DFT results

Formula, Symmetry, System, Theory, Remark, Smallest-magnitude principal value of the ¹⁷O hyperfine tensor [MHz], Oxygen-17 hyperfine interaction tensor eigenvalue with the middle absolute value [MHz], Principal component of A(¹⁷O) with the largest absolute value [MHz], Core-polarization contribution to the ¹⁷O isotropic hyperfine coupling constant [MHz]
monoclinic HfO2, P21/c, "sulfur–silicon complex (SO–SiHf), charge +1, spin 1/2, on the O site with 4 Hf at a mean 2.20 Å, about C1 symmetry, nucleus: O with 3 Hf at 2.04 to 2.18 Å, 2.74 Å from the atom with the most spin", HSE06, this charge is never the stable one, -3.11, -3.28, -8.69, 1.28